Crystal  Symmetry  System  Functional  Remark  net spin magnetization integrated over the cell [μ_B]  Maximum site-projected spin moment [μ_B]
CeOS  P3m1  neutral O vacancy (site 2 of 3), 36-atom cell  DFT (PBEsol)  -  2  0.334
trigonal In3P2As  P3m1  point defect Ge_{P} (site 1 of 2), Ge doping level: 25%  SCAN  doubtful  0.159  0.029
monoclinic LaLuF6  P2/m  point defect Hf_{La}, 1 out of 4  DFT (PBEsol)  -  1  0.303
Ca2Mg4AsN3  Cm  neutral As vacancy, 50-atom cell  optB88-vdW  doubtful  0.000  0.000
rhombohedral ordered Sc0.6Al0.4N  R-3m  neutral point defect V_{Al}, 40-site supercell  DFT (PBEsol)  doubtful: the moment doesn't fit the electron count, so bands are partly filled on this k-mesh  1.336  0.150
monoclinic In5P2As2Sb  Cm  neutral point defect V_{In} (site 5 of 5), 30-site supercell  DFT-LDA  doubtful: the moment doesn't fit the electron count, so bands are partly filled on this k-mesh  0.555  0.073
TiSiO4  C2  N substituting for O (site 4 of 5), 1 in 24  DFT (PBE)  -  1.001  0.533
hexagonal MoSSe  P-6m2  point defect Sb_{Se}, 1 out of 8  PBE+D3(BJ)  doubtful  0.456  0.055
cubic Na3BiSe4  I-43m  neutral point defect V_{Bi}, 32-site supercell  WC  doubtful  0.252  0.018
rhombohedral Cd5S3SeTe  R3m  point defect As_{Te}, 1 out of 4  DFT (r2SCAN)  doubtful: the moment doesn't fit the electron count, so bands are partly filled on this k-mesh  0.556  0.133
monoclinic ZnS (zinc monosulfide)  Cm  neutral point defect V_{Zn} (site 5 of 5), 30-site supercell  DFT-LDA  doubtful  0.449  0.057
monoclinic GeSi2O6  C2  point defect B_{Si}, B doping level: 25%  DFT (PBE)  -  1  0.268